| Compound | Symmetry | Method | Magnetic moment [μ_B/atom] |
|---|---|---|---|
| KVBr3 | P63/mmc | r2SCAN | 0.00 |
| trigonal Fe2Os(CN)6 | P-31m, #162 | r2SCAN | 0.00 |